Ba2CaGe3La3Sn3 in C2 by r²SCAN => Ca–neighbour distance averaged over the 7 closest atoms 3.328 Å, Ba–neighbour distance averaged over the 7 closest atoms 3.443 Å